Computed values

an SnS-type monolayer of GeSe (at -1% biaxial strain, uniform polarization reversal at fixed lattice, s is the path length over all atoms) was studied in r2SCAN+rVV10 (remark: not checked against measurements), where its cation off-centring along the armchair axis at path coordinate s = 0.17 Å equals 0.49 Å, its cation off-centring along the armchair axis at path coordinate s = 0.36 Å equals 0.34 Å, its cation off-centring along the armchair axis at path coordinate s = 0.57 Å equals 0.19 Å, its cation off-centring along the armchair axis at path coordinate s = 0.85 Å equals 0.02 Å and its cation off-centring along the armchair axis at path coordinate s = 1.05 Å equals 0.00 Å.